Calculated properties

Task: estimate the scalar-relativistic MP2 result for an isolated pair of neutral P and Cu atoms (lowest electronic state found, head-on collision, by centre-of-mass energy) (remark: not checked against measurements).
Answer: minimum approach distance at an energy of 1000 eV 0.4706 Å and minimum approach distance at an energy of 3000 eV 0.3155 Å

Task: estimate the scalar-relativistic r2SCAN result for the potassium–gallium neutral-atom pair in isolation (lowest electronic state found, head-on collision, by centre-of-mass energy) (remark: not checked against measurements).
Answer: minimum approach distance at an energy of 1 eV 2.195 Å, minimum approach distance at an energy of 3 eV 1.937 Å, minimum approach distance at an energy of 10 eV 1.595 Å, minimum approach distance at an energy of 30 eV 1.294 Å, minimum approach distance at an energy of 100 eV 0.988 Å and minimum approach distance at an energy of 300 eV 0.730 Å

Task: estimate the scalar-relativistic CCSD(T) result for the yttrium–bismuth neutral-atom pair in isolation (lowest electronic state found, head-on collision, by centre-of-mass energy) (remark: not checked against measurements; lacks spin-orbit coupling, which matters here).
Answer: minimum approach distance at an energy of 1 eV 2.193 Å, minimum approach distance at an energy of 3 eV 2.089 Å and minimum approach distance at an energy of 100 eV 1.281 Å

Q: What does scalar-relativistic CCSD(T) give for the neon–chlorine neutral-atom pair in isolation (lowest electronic state found, head-on collision, by centre-of-mass energy) (remark: not checked against measurements)?
A: The minimum approach distance at an energy of 3000 eV is 0.2251 Å.

Task: estimate the scalar-relativistic r2SCAN result for the chlorine–antimony neutral-atom pair in isolation (lowest electronic state found, head-on collision, by centre-of-mass energy) (remark: not checked against measurements).
Answer: minimum approach distance at an energy of 1 eV 1.824 Å, minimum approach distance at an energy of 3 eV 1.751 Å, minimum approach distance at an energy of 10 eV 1.599 Å, minimum approach distance at an energy of 30 eV 1.388 Å, minimum approach distance at an energy of 100 eV 1.096 Å and minimum approach distance at an energy of 300 eV 0.828 Å

Task: estimate the scalar-relativistic LDA result for the chlorine–manganese neutral-atom pair in isolation (lowest electronic state found, head-on collision, by centre-of-mass energy) (remark: not checked against measurements).
Answer: minimum approach distance at an energy of 1 eV 1.546 Å, minimum approach distance at an energy of 3 eV 1.486 Å, minimum approach distance at an energy of 10 eV 1.349 Å, minimum approach distance at an energy of 30 eV 1.154 Å, minimum approach distance at an energy of 100 eV 0.893 Å and minimum approach distance at an energy of 300 eV 0.692 Å

Task: estimate the scalar-relativistic MP2 result for the nickel–strontium neutral-atom pair in isolation (lowest electronic state found, head-on collision, by centre-of-mass energy) (remark: not checked against measurements; far from CCSD(T), as second order isn't enough).
Answer: minimum approach distance at an energy of 1 eV 1.613 Å, minimum approach distance at an energy of 3 eV 1.548 Å, minimum approach distance at an energy of 10 eV 1.417 Å and minimum approach distance at an energy of 30 eV 1.239 Å

Task: estimate the scalar-relativistic PBE0 result for the argon–cadmium neutral-atom pair in isolation (lowest electronic state found, head-on collision, by centre-of-mass energy) (remark: not checked against measurements).
Answer: minimum approach distance at an energy of 1000 eV 0.583 Å and minimum approach distance at an energy of 3000 eV 0.3948 Å

Task: estimate the scalar-relativistic LDA result for the boron–osmium neutral-atom pair in isolation (lowest electronic state found, head-on collision, by centre-of-mass energy) (remark: not checked against measurements; lacks spin-orbit coupling, which matters here).
Answer: minimum approach distance at an energy of 1 eV 1.310 Å, minimum approach distance at an energy of 3 eV 1.270 Å, minimum approach distance at an energy of 10 eV 1.174 Å, minimum approach distance at an energy of 30 eV 1.026 Å, minimum approach distance at an energy of 100 eV 0.812 Å and minimum approach distance at an energy of 300 eV 0.614 Å

Task: estimate the scalar-relativistic CCSD(T) result for the calcium–nickel neutral-atom pair in isolation (lowest electronic state found, head-on collision, by centre-of-mass energy) (remark: not checked against measurements).
Answer: minimum approach distance at an energy of 1 eV 1.647 Å, minimum approach distance at an energy of 3 eV 1.527 Å, minimum approach distance at an energy of 10 eV 1.345 Å, minimum approach distance at an energy of 30 eV 1.147 Å, minimum approach distance at an energy of 100 eV 0.904 Å and minimum approach distance at an energy of 300 eV 0.697 Å

Task: estimate the scalar-relativistic LDA result for the magnesium–indium neutral-atom pair in isolation (lowest electronic state found, head-on collision, by centre-of-mass energy) (remark: not checked against measurements).
Answer: minimum approach distance at an energy of 1000 eV 0.519 Å and minimum approach distance at an energy of 3000 eV 0.3491 Å

Q: What does scalar-relativistic LDA give for the nitrogen–calcium neutral-atom pair in isolation (lowest electronic state found, head-on collision, by centre-of-mass energy) (remark: not checked against measurements)?
A: The minimum approach distance at an energy of 1 eV is 1.365 Å, the minimum approach distance at an energy of 3 eV is 1.282 Å, the minimum approach distance at an energy of 10 eV is 1.117 Å, the minimum approach distance at an energy of 30 eV is 0.935 Å, the minimum approach distance at an energy of 100 eV is 0.731 Å and the minimum approach distance at an energy of 1000 eV is 0.3373 Å.

Task: estimate the scalar-relativistic ωB97M-V result for an isolated pair of neutral Os and Pb atoms (lowest electronic state found, head-on collision, by centre-of-mass energy) (remark: not checked against measurements; lacks spin-orbit coupling, which matters here).
Answer: minimum approach distance at an energy of 1 eV 2.050 Å, minimum approach distance at an energy of 3 eV 1.968 Å, minimum approach distance at an energy of 10 eV 1.803 Å, minimum approach distance at an energy of 30 eV 1.580 Å and minimum approach distance at an energy of 100 eV 1.297 Å

Q: What does scalar-relativistic ωB97M-V give for the mercury–lead neutral-atom pair in isolation (lowest electronic state found, head-on collision, by centre-of-mass energy) (remark: not checked against measurements)?
A: The minimum approach distance at an energy of 300 eV is 1.075 Å, the minimum approach distance at an energy of 1000 eV is 0.814 Å and the minimum approach distance at an energy of 3000 eV is 0.608 Å.

Task: estimate the scalar-relativistic MP2 result for the iridium–mercury neutral-atom pair in isolation (lowest electronic state found, head-on collision, by centre-of-mass energy) (remark: not checked against measurements; lacks spin-orbit coupling, which matters here).
Answer: minimum approach distance at an energy of 10 eV 1.797 Å and minimum approach distance at an energy of 30 eV 1.562 Å

Task: estimate the scalar-relativistic MP2 result for the chromium–iridium neutral-atom pair in isolation (lowest electronic state found, head-on collision, by centre-of-mass energy) (remark: not checked against measurements; lacks spin-orbit coupling, which matters here; far from CCSD(T), as second order isn't enough).
Answer: minimum approach distance at an energy of 1 eV 1.539 Å, minimum approach distance at an energy of 3 eV 1.506 Å, minimum approach distance at an energy of 10 eV 1.401 Å and minimum approach distance at an energy of 30 eV 1.257 Å

Task: estimate the scalar-relativistic LDA result for an isolated pair of neutral F and Y atoms (lowest electronic state found, head-on collision, by centre-of-mass energy) (remark: not checked against measurements).
Answer: minimum approach distance at an energy of 1000 eV 0.4457 Å and minimum approach distance at an energy of 3000 eV 0.2914 Å

Q: What does scalar-relativistic PBE0 give for the oxygen–strontium neutral-atom pair in isolation (lowest electronic state found, head-on collision, by centre-of-mass energy) (remark: not checked against measurements)?
A: The minimum approach distance at an energy of 1000 eV is 0.4274 Å and the minimum approach distance at an energy of 3000 eV is 0.2773 Å.

Task: estimate the scalar-relativistic r2SCAN result for the neon–magnesium neutral-atom pair in isolation (lowest electronic state found, head-on collision, by centre-of-mass energy) (remark: not checked against measurements).
Answer: minimum approach distance at an energy of 1 eV 1.875 Å, minimum approach distance at an energy of 3 eV 1.523 Å, minimum approach distance at an energy of 10 eV 1.242 Å, minimum approach distance at an energy of 30 eV 1.018 Å, minimum approach distance at an energy of 100 eV 0.777 Å and minimum approach distance at an energy of 300 eV 0.515 Å

Q: What does scalar-relativistic ωB97M-V give for the hydrogen–platinum neutral-atom pair in isolation (lowest electronic state found, head-on collision, by centre-of-mass energy) (remark: not checked against measurements; lacks spin-orbit coupling, which matters here)?
A: The minimum approach distance at an energy of 1 eV is 1.085 Å, the minimum approach distance at an energy of 3 eV is 1.029 Å, the minimum approach distance at an energy of 10 eV is 0.906 Å, the minimum approach distance at an energy of 30 eV is 0.742 Å and the minimum approach distance at an energy of 100 eV is 0.543 Å.

Q: What does scalar-relativistic PBE0 give for the nitrogen–zirconium neutral-atom pair in isolation (lowest electronic state found, head-on collision, by centre-of-mass energy) (remark: not checked against measurements)?
A: The minimum approach distance at an energy of 1000 eV is 0.4155 Å and the minimum approach distance at an energy of 3000 eV is 0.2681 Å.

Task: estimate the scalar-relativistic MP2 result for the yttrium–cesium neutral-atom pair in isolation (lowest electronic state found, head-on collision, by centre-of-mass energy) (remark: not checked against measurements; less sure, as one determinant describes the pair poorly).
Answer: minimum approach distance at an energy of 1 eV 2.756 Å and minimum approach distance at an energy of 3 eV 2.350 Å

Q: What does scalar-relativistic ωB97M-V give for an isolated pair of neutral Ba and Tl atoms (lowest electronic state found, head-on collision, by centre-of-mass energy) (remark: not checked against measurements; lacks spin-orbit coupling, which matters here)?
A: The minimum approach distance at an energy of 1 eV is 2.568 Å, the minimum approach distance at an energy of 3 eV is 2.326 Å, the minimum approach distance at an energy of 10 eV is 1.983 Å, the minimum approach distance at an energy of 30 eV is 1.660 Å and the minimum approach distance at an energy of 100 eV is 1.324 Å.

Task: estimate the scalar-relativistic Hartree-Fock result for an isolated pair of neutral Ar and W atoms (lowest electronic state found, head-on collision, by centre-of-mass energy) (remark: not checked against measurements; lacks spin-orbit coupling, which matters here).
Answer: minimum approach distance at an energy of 1 eV 2.488 Å, minimum approach distance at an energy of 3 eV 2.094 Å, minimum approach distance at an energy of 10 eV 1.736 Å, minimum approach distance at an energy of 30 eV 1.420 Å and minimum approach distance at an energy of 100 eV 1.100 Å